DFT results

formula  symmetry  system  functional  result
MoPt intermetallic  P-6m2, hexagonal  -3% equibiaxial strain in (0001)  WC  DOS within ~0.2 eV of EF 0.769 states/eV per atom; average Fermi velocity 5.851 10⁵ m/s; E(ε) − E(0) 52.20 meV/atom; average in-plane stress (tensile positive) -18.64 GPa
Ni2Sn3O8  C2  -  PBE+U  lattice parameter a 9.051 angstrom; unit cell dimension b 6.372 angstrom; unit-cell edge length c 5.745 angstrom; conventional unit cell angle β 101.6 degrees